{"formula": "SiHN(C(CH₃)(NCH(CH₃)₂))(CH(CH₃)₂)* → iPr-amd* + SiH* on the Co/Si-terminated CoSi₂(110) surface", "case": "iPr-amd: N,N'-diisopropylacetamidinate", "xc": "optB88-vdW//rev-vdW-DF2", "remark": "the same calculation in rev-vdW-DF2 missed its lab check; the barrier may be too low, as DFT didn't follow the whole path", "activation barrier from the adsorbed reactant [eV]": 0.66}
{"formula": "2H-molybdenum diselenide", "sg": "P6₃/mmc", "case": "titanium in an interstitial position", "xc": "r²SCAN+rVV10", "remark": "the spin is unsure; a lower state may be missing", "unpaired electrons (charge +2)": 2, "unpaired electrons (charge +1)": 3, "local moment on the Ti atom (charge +2, in its PAW sphere) [μB]": 1.46, "local moment on the Ti atom (charge +1, in its PAW sphere) [μB]": 1.71}
{"formula": "a-Ga-Zn-O (cation ratio Ga:Zn = 2:1)", "case": "O atom (neighbours Ga at 1.83 Å (which has 4 O), Zn at 1.89 Å (4 O), Zn at 1.90 Å (4 O); 2.83 Å from the defect) at an O vacancy holding one H (charge +1; as H on metal; the missing O was bonded to 2 Ga and 1 Zn; nearest metals Ga at 1.7 Å, Zn at 3.0 Å, Ga at 3.0 Å, Ga at 3.2 Å and Ga at 3.5 Å)", "xc": "r²SCAN ΔSCF", "remark": "not checked against measurements; a learned potential made the glass; includes a lasting rearrangement of the glass; without the cell's charged background, about 0.2 eV higher per unit of positive charge", "core-level O 1s binding-energy shift (relative to its element's mean in the defect-free film) [eV]": -0.24}
{"formula": "a-In-Zn-O (cation ratio In:Zn = 1:1)", "case": "H atom (neighbours Zn at 1.73 Å (which has 3 O), In at 1.92 Å (5 O); nearest O at 2.78 and 2.79 Å) at interstitial H (charge -1; as H on metal; nearest metals Zn at 1.7 Å, In at 1.9 Å, Zn at 2.9 Å, Zn at 3.3 Å and Zn at 3.4 Å)", "xc": "LAK on r²SCAN geometries", "remark": "such values missed their lab check, which had only other elements; a learned potential made the glass; usually not the lowest form at this charge; includes a lasting rearrangement of the glass", "quadrupole coupling C_Q of ²H [MHz]": 0.057, "field-gradient asymmetry η": 0.26}
{"formula": "amorphous Si₄₄O₆₆ cell representing SiOₓ at x = 1.5", "case": "one triplet O2 molecule, at one cell's bottleneck, in a ring of 6 Si and 6 O atoms, centred 1.99 Å from the nearest atom of the undisturbed glass, closest contact O to O 2.37 Å", "xc": "rev-vdW-DF2 on r²SCAN+rVV10 geometries", "remark": "not checked against measurements; the glass is a bond-switching model; the search can miss sites where the gas takes an electron or reacts", "barrier to permeation (highest point of the easiest path through the glass, relative to the free gas) [eV]": 1.18, "barrier to diffusion (highest point of the easiest path through the glass, relative to the lowest site) [eV]": 1.40}
{"formula": "Ge vacancy near the SiO₂/Si₀.₇₅Ge₀.₂₅(001) interface (Si₀.₇₅Ge₀.₂₅ strained to Si)", "case": "4.7 Å into Si₀.₇₅Ge₀.₂₅ from interface 2, local environment 1 Ge + 3 Si", "xc": "HISS", "remark": "one site in one model; one charge is only metastable; the same calculation in HSE06 missed its lab check", "transition level above valence band of Si0.75Ge0.25 (+2/+1) [eV]": -0.32}
{"formula": "α-cristobalite SiO2(101) with 4.9 single silanols per nm²", "case": "reaction O-Sb(OEt)2* → O-Sb(OH)(OEt)* + CH2=CH2 (alkene elimination; following O-H* + Sb(OEt)3 → O-Sb(OEt)2* + EtOH; the grafted Sb is bonded to one O of the surface), 1.63 nm² cell", "xc": "ωB97M-V//r²SCAN+rVV10", "remark": "not checked against measurements", "reaction energy (to the separated products) [eV]": 1.20, "reaction energy (to the separated products, at the best site found) [eV]": 0.87, "reaction energy (to the adsorbed products, before desorption) [eV]": 0.80, "desorption energy of the gaseous product [eV]": 0.39}
{"formula": "gas-phase dissociative ionization e⁻ + MnCp(CO)2(PH3) → Mn(CO)2(PH3) + Cp⁺ + 2 e⁻", "xc": "ωB97M-V//ωB97X-D3(BJ)", "remark": "not checked against measurements; the double hybrid and the other functionals disagree", "thermochemical threshold energy at 0 K [eV]": 12.76}
{"formula": "TiN(100) surface without adsorbates", "case": "one impact of a neutral 50 eV Ar atom, 0° (normal) incidence, 1.08 Å from N at the surface top and 1.12 Å from Ti 0.2 Å below the top, 0 K, depth below the topmost host atom, negative for positions above it", "xc": "r²SCAN molecular dynamics", "remark": "one trajectory, not a mean", "depth of the projectile (at 31.8 fs) [Å]": -0.09, "depth of the projectile (at 97.5 fs) [Å]": -0.21, "depth of the projectile (at 138 fs) [Å]": -2.03, "depth of the projectile (at 160.3 fs) [Å]": -3.27, "depth of the projectile (at 194.3 fs) [Å]": -5.20}
{"formula": "Cl-covered Co(0001) at a coverage of 19.0 Cl atoms/nm², starting from the clean surface", "case": "cell area 0.63 nm²", "xc": "r²SCAN+rVV10", "remark": "a lower structure may exist; a rebuilt layer, which a real surface needn't reach; from a provisional projection", "mean Cl-Co ICOHP (added Cl bonded to 2 Co) [eV]": -2.13, "mean Cl-Co bond order ICOBI (added Cl bonded to 2 Co)": 0.39}
{"formula": "gaseous FeMn(acac)3(hfac)2", "case": "from the crystal with space group P-1, 2 formula units per primitive cell, an ordered model of a disordered crystal", "xc": "rev-vdW-DF2", "dipole moment [D]": 8.89, "mean Mn-O bond length [Å]": 2.133, "mean Fe-O bond length [Å]": 2.024}
{"formula": "bare (110) face of RuAl", "case": "C atom (bonded to 2 C, and to Ru of the surface) of intact adsorbed dicobalt hexacarbonyl tert-butylacetylene, coverage = 1.00/nm2", "xc": "r²SCAN ΔSCF on r²SCAN+rVV10 geometries", "remark": "not checked against measurements; partly dissociated, with a bond stretched by over 18%; at best metastable, as a reacted form is lower", "core-level C 1s binding-energy shift (relative to C bonded to 2 C and 2 Co in gaseous CCTBA, after adding the adsorbate-free surface's work function) [eV]": -1.84, "initial-state part of the C 1s shift (relative to C bonded to 2 C and 2 Co in gaseous CCTBA, after adding the adsorbate-free surface's work function) [eV]": 0.79, "final-state (screening) part of the C 1s shift (relative to C bonded to 2 C and 2 Co in gaseous CCTBA, after adding the adsorbate-free surface's work function) [eV]": -2.63}
{"formula": "the reaction (Cp)* + O* → cyclo[CCHCHCHCH]* + OH* on Pt(111)", "xc": "r²SCAN+rVV10//rev-vdW-DF2", "remark": "not checked against measurements", "reaction energy (each species adsorbed separately) [eV]": 0.80}
{"formula": "a 6-atom Co cluster on bare AlN(10-10)", "case": "lowest form found, unreacted with the surface", "xc": "r²SCAN+rVV10", "remark": "this method missed its lab check; a larger cell may hold a lower, longer shape; the flat form isn't level", "binding energy per atom against isolated adatoms (positive if bound) [eV]": 0.86, "binding energy per atom against free atoms (positive if bound) [eV]": 3.59, "energy to split into adsorbed clusters of 4 and 2 atoms [eV]": 1.37, "energy to split into adsorbed clusters of 3 and 3 atoms [eV]": 1.40}
{"formula": "gaseous Zr(NHMe)4", "case": "name: tetrakis(methylamido)zirconium", "xc": "binary-encounter-Bethe (BEB) theory on G0W0 levels//ωB97X-D3(BJ)", "remark": "not checked against measurements", "total electron-impact ionization cross section at 10 eV [Å²]": 1.05, "total electron-impact ionization cross section at 12 eV [Å²]": 2.63, "total electron-impact ionization cross section at 15 eV [Å²]": 5.77, "total electron-impact ionization cross section at 20 eV [Å²]": 12.2, "total electron-impact ionization cross section at 30 eV [Å²]": 21.0, "total electron-impact ionization cross section at 50 eV [Å²]": 28.0}
{"formula": "gas-phase dissociation YPhCl2⁺ (rearranged) → YPhCl + Cl⁺", "xc": "ωB97M-V//ωB97X-D3(BJ)", "remark": "not checked against measurements", "dissociation energy at 0 K [eV]": 10.62}
{"formula": "a-Ta₂O₅", "case": "reaction Ta-O + H2S → Ta-SH + H-O of one molecule with one Ta-O bond, attack at the Ta of one TaO6 unit, 1.87 Å bond taken as typical, leaving O shared by 2 Ta with a bridging angle of 135°", "xc": "r²SCAN+rVV10", "remark": "a learned potential made the glass; other bonds change too; the molecule splits at another bond first; the attacked bond doesn't fully break", "zero-point correction to the reaction energy (from the free gas and the empty glass) [eV]": 0.21}
{"formula": "stepped Nb(110) surface with a single Co adatom at a close-packed step", "xc": "DFT (PBEsol)", "remark": "functionals disagree on its spin", "energy at the step's foot relative to the terrace [eV]": -0.685}
{"formula": "HfZrO₄ (HZO)", "sg": "P2₁", "case": "lithium in an interstitial position, alloy with ordered site occupancies", "xc": "HSE06 hybrid DFT", "remark": "the carriers may be the host's own; a lower state may be missing; the host's gap may be too narrow; this method missed its lab check", "transition level above valence band (+1/0) [eV]": 5.11, "transition level below conduction band (+1/0) [eV]": 0.63}
{"formula": "wurtzite ZnO doped with Ce (4.17% of cation sites), charge-compensated by cation vacancies (4.17% of cation sites)", "case": "σ = 0, monodomain, single SQS configuration, Zn₄₄Ce₂O₄₈", "xc": "DFT (PBEsol)", "remark": "not checked against measurements", "piezoelectric constant e33 [C/m²]": 1.07, "piezoelectric constant e31 [C/m²]": -0.65, "piezoelectric constant e15 [C/m²]": -0.50, "piezoelectric constant e31,f of a clamped film [C/m²]": -1.16}
{"formula": "rock salt magnesia", "case": "magnesium vacancy adjacent to a titanium-for-magnesium substitution, energetically preferred configuration in each charge state", "xc": "HSE06 hybrid DFT", "remark": "the supercell may bias an open shell's anisotropy; not checked against measurements", "transition level above the valence band top at a hydrostatic volume change of -1.5% (-1/-2) [eV]": 5.909, "transition level above the valence band top at a hydrostatic volume change of +1.5% (-1/-2) [eV]": 5.759, "transition level above the valence band top at -2% biaxial strain in the (001) plane in the most favourable orientation (-1/-2) [eV]": 5.912, "transition level above the valence band top at +2% biaxial strain in the (001) plane in the most favourable orientation (-1/-2) [eV]": 5.688, "transition level above the valence band top at -1% strain under uniaxial stress along [110] in the most favourable orientation (-1/-2) [eV]": 5.829, "transition level above the valence band top at +1% strain under uniaxial stress along [110] in the most favourable orientation (-1/-2) [eV]": 5.760}
{"formula": "quartz-type germania", "case": "nitrogen-for-oxygen substitution adjacent to an aluminum-for-germanium substitution, charge 0, spin 1, about C1 symmetry, nucleus: Ge with 3 O at 1.73 Å and 1 N at 1.88 Å, 1.88 Å from the atom with the most spin", "xc": "r²SCAN on HSE06 geometries", "quadrupole coupling eQVzz/h of ⁷³Ge [MHz]": -19.5, "net spin on the atom (in its Voronoi cell) [electrons]": -0.005}
{"formula": "F-43m GaSb containing 5.5×10²⁰ cm⁻³ of Si_Sb defects (3.12% of Sb sites)", "case": "periodic dopant array, charge state q = 0, cell fixed to the undoped r2SCAN+rVV10 lattice, no SOC", "xc": "r2SCAN meta-GGA", "remark": "not checked against measurements", "Fermi level below the valence band edge [eV]": 0.250, "Fermi level below the conduction band edge [eV]": 0.756}
{"formula": "O_i in a-In-Zn-O (In:Zn = 5:1)", "case": "at a site where it rests at charge 0 as a peroxide ion, with O bonded to Zn at 2.02 Å, Zn at 2.04 Å, In at 2.26 Å, and O bonded to In at 2.14 Å, In at 2.15 Å, Fermi level at the conduction band minimum, against ½O2", "xc": "HSE06 hybrid DFT", "remark": "a learned potential made the glass; not checked against measurements, and a related check on crystals missed; a single hole may be bound too weakly; one site in one model; includes a lasting rearrangement of the glass", "formation energy (charge -1) [eV]": 0.28}
{"formula": "cassiterite (stannic oxide)", "case": "gallium-for-tin substitution adjacent to a fluorine-for-oxygen substitution, energetically preferred configuration in each charge state", "xc": "HSEsol", "remark": "the supercell may bias an open shell's anisotropy; not checked against measurements", "lowest principal value of the elastic dipole (positive if it expands the crystal) (charge +1, Fermi level at the valence band top) [eV]": -13.9, "middle principal value of the elastic dipole (positive if it expands the crystal) (charge +1, Fermi level at the valence band top) [eV]": -4.5, "highest principal value of the elastic dipole (positive if it expands the crystal) (charge +1, Fermi level at the valence band top) [eV]": 6.6}
{"formula": "HfSiO4", "sg": "I41/amd", "case": "Co on Hf's site, in its lowest form at each charge", "xc": "DD-r²SCAN", "remark": "the supercell may bias an open shell's anisotropy; not checked against measurements", "slope of the formation energy with tensile biaxial strain in the (001) plane (charge 0) [meV/%]": 127, "slope of the formation energy with tensile strain under uniaxial stress along [100] (charge 0, minimum over orientations) [meV/%]": 30, "slope of the formation energy with tensile strain under uniaxial stress along [100] (charge 0, maximum over orientations) [meV/%]": 90}
{"formula": "CO adsorbed on Al/Rh-terminated RhAl(110) precovered with 4.0 Cl per nm²", "case": "1.01 nm² cell", "xc": "RPBE//rev-vdW-DF2", "remark": "the same calculation in rev-vdW-DF2 missed its lab check on clean surfaces", "adsorption energy (negative if bound) [eV]": -1.38, "change in adsorption energy from the clean surface (positive if weaker) [eV]": 0.15}
{"formula": "ZB indium(III) phosphide", "case": "sulfur-for-phosphorus substitution adjacent to an oxygen-for-phosphorus substitution, charge +1, spin 1/2, about Cs symmetry, nucleus: P with 4 In at 2.55 to 2.58 Å, 2.58 Å from the atom with the most spin, mean of 2 alike", "xc": "PBEsol on HSE06 geometries", "remark": "this charge is never the stable one; the isotropic part lacks core polarization; in a test radical the isotropic part was over 25% off the all-electron value", "isotropic ³¹P hyperfine coupling a [MHz]": 91.6, "axial ³¹P hyperfine coupling b (A∥ = a + 2b) [MHz]": 12.6}
{"formula": "cubic indium(III) oxide", "case": "zinc-for-indium substitution adjacent to a nitrogen-for-oxygen substitution, charge +3, spin 1/2, on the In site with 6 O at a mean 2.19 Å, about C1 symmetry, nucleus: In with 6 O at 2.11 to 2.29 Å, 3.1 Å from the atom with the most spin", "xc": "HSE06 hybrid DFT", "remark": "the isotropic part lacks core polarization", "principal ¹¹⁵In hyperfine value (smallest in size) [MHz]": 75.5, "principal ¹¹⁵In hyperfine value (middle in size) [MHz]": 75.9, "principal ¹¹⁵In hyperfine value (largest in size) [MHz]": 93.5}
{"formula": "SiH₂Cl₂ adsorbed on Ge(111)-(1×1)-H with monolayer H termination of the top Ge atoms", "case": "not dissociated, surface concentration 0.80E14 cm-2", "xc": "ωB97M-V//r²SCAN+rVV10", "remark": "not checked against measurements", "adsorption energy (negative if bound) [eV]": -0.29}
{"formula": "a-HfO₂/a-InGaZn₄O₇ stack", "case": "Zn atom (bonded to 4 O at 1.93 to 2.03 Å; 2.7 Å from the defect's centre; 0.3 Å into the amorphous HfO2 from the interface) at an O vacancy (charge +2; 2.0 Å into the amorphous InGaZn4O7 from the interface) in a stack", "xc": "r²SCAN ΔSCF on HSE06 geometries", "remark": "atoms' shifts narrowly missed their lab check; one small model of the interface; includes a wider rearrangement of the stack; atoms move off their sites", "core-level Zn 2p binding-energy shift (relative to the same atom without the defect) [eV]": 0.41}
{"formula": "bare Ta(110) substrate", "case": "ordered monolayer of the carboxylic acid C7H6O2 (R-COOH → RCOO* + ½ H2, R = phenyl), 3.72 molecules per square nanometre, with 2 in the computational cell", "xc": "rev-vdW-DF2", "remark": "not checked against measurements", "work function of the uncoated surface [eV]": 5.00}